Simulation summary

crystal; system; theory; remark; log10 k_fwd (k_fwd in s⁻¹, adsorbed reactant) at 250 °C
amorphous SiO2 surface with an OH density of 4.1 nm⁻²; "reaction O-[C8H11O2Si]* + HfCp(NMe2)3 → O-Hf(C5H5)(NMe2)2* + [C8H11O2Si]NMe2 (HfCp(NMe2)3 = (cyclopentadienyl)tris(dimethylamido)hafnium) at a full inhibitor layer of trimethoxy(phenyl)silane (bound by SiPh(OMe)3 + H* → SiC8H11O2* + CH4O; 2.1 per nm²), 1.45 nm² supercell, gas pressure 10 Pa"; transition-state theory on rev-vdW-DF2//r²SCAN+rVV10; "not checked against measurements; one patch of a glass that a learned potential made; the slab has a lower form; with estimated vibrations"; -17.1